Calculated properties

Calculations on a freestanding sheet of SiGe<sub>5</sub>P<sub>6</sub> with revTPSS yield an energy of mixing from GeP and SiP as such sheets of 2.216 meV/atom.